First-principles data

Formula; Space group; System; Functional; Remark; Result; experimental value
ZnInGaO4 (IGZO); R3m, No. 160; Pb_Zn, in the growth regime where the defect forms most readily; r2SCAN with HSE06 band edges; further charges may be stable; formation energy with Fermi level in mid gap 0.47 eV; -
CaCoGa; P4/nmm, No. 129; -; r2SCAN + spin-orbit coupling; -; "magnetic anisotropy constant -0.17 MJ/m³; magnetic anisotropy energy -0.063 meV per magnetic atom"; -
Ba2IrO6; P63mc, No. 186; -; r2SCAN; -; "field gradient Vzz (Ir) 2.44 ×10²¹ V/m²; field gradient's asymmetry (Ir) 0.00; quadrupole coupling size (Ir) 48.1 MHz; highest NQR line (Ir) 24.0 MHz"; -
Ba12Au6In; Im-3, No. 204; -; r2SCAN; -; "states at Fermi level 0.76 per eV per atom; unenhanced Sommerfeld coefficient 33.8 mJ/(mol K²)"; -
Ni4Ir2Pt3; C2/m, No. 12; -; r2SCAN + spin-orbit coupling; -; "orbital moments (spins along [−0.08 0 1], Ir) 0.042 μB; orbital moments (spins along [1 0 0.36], Ir) 0.095 μB"; -
C3H4LiN7O; P-1, No. 2; temp. 300 K; r2SCAN+rVV10; -; "median free path (heat carriers) 17 nm; median speed (heat carriers) 2.9 km/s; median lifetime (heat carriers) 5.3 ps"; -
Pd5Te6; C2/m, No. 12; -; r2SCAN; -; "lowest plasmon 16.37 eV; width of hyperbolic range 0.00 eV"; -
NiFeSe2; P-4m2, No. 115; -; r2SCAN + spin-orbit coupling; -; "magnetic anisotropy constant -0.20 MJ/m³; magnetic anisotropy energy -0.047 meV per magnetic atom"; -
La2Mn3RhP4; P-4m2, No. 115; -; r2SCAN + spin-orbit coupling; -; "magnetic anisotropy constant -1.22 MJ/m³; magnetic anisotropy energy -0.46 meV per magnetic atom"; -
BaInIrO6; P312, No. 149; -; r2SCAN; -; states at Fermi level with spin-orbit coupling 0.33 per eV per atom; -
MnNiPdAu; I-4m2, No. 119; -; r2SCAN; -; "field gradient Vzz (Au) 5.24 ×10²¹ V/m²; field gradient's asymmetry (Au) 0.00; quadrupole coupling size (Au) 69.4 MHz; highest NQR line (Au) 34.7 MHz"; -
Ba4AuO; I41/a, No. 88; -; r2SCAN; -; "states at Fermi level 0.47 per eV per atom; unenhanced Sommerfeld coefficient 6.72 mJ/(mol K²)"; -
Ni3Pd3Pt2; Immm, No. 71; -; r2SCAN + spin-orbit coupling; -; orbital moments (spins along c, Pt) 0.081 μB; -
CuHg2AlTe4; Pmn21; Gd on Hg's site; r2SCAN+rVV10 with HSE06 band edges; 4f levels left out; "transition level above valence band (+1/-1) 0.76 eV; transition level below conduction band (+1/-1) 0.26 eV"; -
diamond cubic Si; Fd-3m; In on Si's site next to Sn on Si's site; HSE06; -; "binding energy (positive if they attract) (Fermi level at the valence band's top) 0.11 eV; binding energy (positive if they attract) (Fermi level at mid-gap) -0.12 eV; binding energy (positive if they attract) (Fermi level at the conduction band's bottom) -0.12 eV; binding energy (positive if they attract) (between neutral defects) 0.11 eV"; -
Mo2C (101) with a Cd (0001) overlayer; -; -; r2SCAN+rVV10; -; "work of separation 1.96 J/m²; work of adhesion (at most twice the metal's surface energy) 0.92 J/m²; contact angle 0 degrees"; -
La12ScSn3; P4/mmm, No. 123; -; r2SCAN; -; "field gradient Vzz (Sc) -0.41 ×10²¹ V/m²; field gradient's asymmetry (Sc) 0.00; quadrupole coupling size (Sc) 2.19 MHz; highest NQR line (Sc) 0.470 MHz"; -
Ba8Rh2F; C2/m, No. 12; -; r2SCAN+rVV10; -; "states at Fermi level 0.67 per eV per atom; unenhanced Sommerfeld coefficient 17.3 mJ/(mol K²)"; -
YMg3Au4; P4/mmm, No. 123; 197Au Mössbauer effect; r2SCAN; -; "quadrupole splitting (Au) 0.34 mm/s; field gradient Vzz (Au) 2.81 ×10²¹ V/m²; field gradient's asymmetry (Au) 0.98"; -
Sc4PtCu3; R-3m; -; r2SCAN; -; "field gradient Vzz (Pt) -0.95 ×10²¹ V/m²; field gradient's asymmetry (Pt) 0.00"; -
FeAs4; C2/m, No. 12; p-type conduction; HSE06 + spin-orbit coupling; -; highest power factor over relaxation time (900 K) 30 ×10¹⁰ W/(m K² s); -
HfCoRh2; P4/mmm, No. 123; -; r2SCAN + spin-orbit coupling; -; "orbital moments (spins along c, Hf) -0.011 μB; orbital moments (spins along c, Rh) 0.019 μB; orbital moments (spins along a, Hf) -0.009 μB; orbital moments (spins along a, Rh) 0.025 μB"; -
amorphous Co–B (74 at.% Co and 26 at.% B); -; -; r2SCAN; a learned potential made the glass; Young's modulus 180.226 GPa; -
Ca3FeN3; Cmcm, No. 63; -; r2SCAN + spin-orbit coupling; -; "magnetic anisotropy constant 0.089 MJ/m³; magnetic anisotropy energy 0.059 meV per magnetic atom"; -
ZnInAlO4; Cmcm; neutral Al vacancy, Al-rich; r2SCAN; -; unrelaxed formation energy 12.82 eV; -
Ca2Au6Sn; P-3m1, No. 164; 197Au Mössbauer effect; r2SCAN; -; "quadrupole splitting (Au) -0.98 mm/s; field gradient Vzz (Au) -9.27 ×10²¹ V/m²; field gradient's asymmetry (Au) 0.10"; -
27R-carborundum; R3m, No. 160; -; r2SCAN; -; "refractive indices for light polarised (across c) 2.561; refractive indices for light polarised (along c) 2.607"; "SiC (6H, P63mc): refractive index 2.7553 (at 467 nm, along c, prism); SiC (carborundum): refractive index 2.654 (at 589 nm, in the basal plane)"
TlMnRuO6; P312, No. 149; -; r2SCAN + spin-orbit coupling; -; "orbital moments (spins along [0 0.12 1], Mn) -0.018 μB; orbital moments (spins along [0 0.12 1], Ru) -0.018 μB; orbital moments (spins along [0 1 −0.13], Mn) -0.017 μB; orbital moments (spins along [0 1 −0.13], Ru) -0.012 μB; orbital moments (spins along [0 1 −0.13], O) 0.003 μB"; -
double perovskite Sr2NdTaO6; -; V_Nd; r2SCAN with HSE06 band edges; -; "zero phonon line (electron capture at charge -2) 3.87 eV; relaxation energy (electron capture at charge -2) 1.36 eV; mean phonon energy (electron capture at charge -2) 47 meV; lower bound on the Huang Rhys factor (electron capture at charge -2) 29.2; classical barrier to nonradiative capture (electron capture at charge -2) 1.15 eV; emission peak if radiative (electron capture at charge -2) 2.51 eV"; -
K6OCl3; R-3c, No. 167; -; r2SCAN+rVV10; -; "field gradient Vzz (K) -3.67 ×10²¹ V/m²; field gradient's asymmetry (K) 0.13; quadrupole coupling size (K) 5.34 MHz; highest NQR line (K) 2.68 MHz; field gradient Vzz (O) 0.38 ×10²¹ V/m²; field gradient's asymmetry (O) 0.00"; -
Rh2PtAl; Cmmm; -; r2SCAN; -; "field gradient Vzz (Pt) 10.8 ×10²¹ V/m²; field gradient's asymmetry (Pt) 0.90"; -
Y3RhIr2InSn2; Amm2, No. 38; -; r2SCAN; -; "field gradient Vzz (Ir) 38.1 ×10²¹ V/m²; field gradient's asymmetry (Ir) 0.25; quadrupole coupling size (Ir) 751 MHz; highest NQR line (Ir) 379 MHz"; -